r2SCAN meta-GGA run on LuBO3 (Cmcm), (110) surface finished: E_vac − E_VBM = 6.4 eV
r2SCAN meta-GGA run on AlN (100) (Fm3̄m, no. 225) finished: E_vac − E_VBM = 4.9 eV; vs experiment: AlN (P63mc): ionisation energy 9.5 eV (air-exposed epitaxial film, unchanged after sputter and anneal, synchrotron ARUPS)
r2SCAN meta-GGA run on NbSiO4 (I41/amd), (100) surface finished: E_vac − E_VBM = 4.3 eV
r2SCAN meta-GGA run on CsBiSc₂O₆ (0001) (R3̄, no. 148) finished: E_vac − E_VBM = 4.5 eV
r2SCAN meta-GGA run on SrCaSn2O6 (Pmmn), (103) surface finished: E_vac − E_VBM = 4.8 eV
r2SCAN+rVV10 run on ZnAlAsTe (112̄0) (R3m, no. 160) finished: E_vac − E_VBM = 5.4 eV
r2SCAN meta-GGA run on LaBiO₂Se (130) (Cmcm, no. 63) finished: E_vac − E_VBM = 4.8 eV
r2SCAN meta-GGA run on Sn4GeSi3 (P-43m), (100) surface finished: E_vac − E_VBM = 4.9 eV
r2SCAN meta-GGA run on half-Heusler HfCoSb (110), spin-unpolarized finished: E_vac − E_VBM = 4.1 eV
r2SCAN meta-GGA run on CaGa2O4 (P21/c), (100) surface finished: E_vac − E_VBM = 6.0 eV
r2SCAN+rVV10 run on TcBr₃ (011) (Pmmn, no. 59) finished: E_vac − E_VBM = 5.4 eV
r2SCAN meta-GGA run on ordered Sn₀.₂₅Ge₀.₇₅O₂ (100) (Cmmm, no. 65) finished: E_vac − E_VBM = 7.8 eV
r2SCAN meta-GGA run on Mg₂CdAs₂ (112) (I4₁/acd, no. 142) finished: E_vac − E_VBM = 4.5 eV
r2SCAN meta-GGA run on Na₂O (111) (Fm3̄m, no. 225) finished: E_vac − E_VBM = 3.2 eV
r2SCAN meta-GGA run on Pb2GeTa4O13 (P21), (101) surface finished: E_vac − E_VBM = 6.1 eV
r2SCAN meta-GGA run on Ga₂OF₄ (011) (P1̄, no. 2) finished: E_vac − E_VBM = 9.6 eV